DFT results

## vapor-phase ligand metathesis of SnCl2 with In(CH3)3 giving Sn(CH3)Cl and In(CH3)2Cl
ωB97X-D3(BJ) results
new Sn–C bond length in the first product: 2.16 angstrom
Mayer bond index for the Sn-C bond formed in the first product: 1.05
partial atomic charge (Hirshfeld) on Sn in product 1: 0.42 e
newly formed In–Cl bond distance in product 2: 2.36 angstrom
BO_Mayer(In–Cl) of the new bond in product 2: 0.92
Hirshfeld charge of the indium atom in the second product: 0.62 e

## protonolysis reaction Sn(CH3)3(OH)(g) + H2O(g) → Sn(CH3)2(OH)2(g) + CH4(g)
ωB97X-D3(BJ) results
length of the first reactant's tin–carbon bond undergoing reaction: 2.13 angstrom
Sn-C Mayer BO (reacting bond, reactant 1): 1.02
Sn Hirshfeld charge (first reactant): 0.59 e
R_H–O (reacting bond in reactant 2): 0.96 angstrom
H–O Mayer bond order in the second reactant (reacting bond): 1.00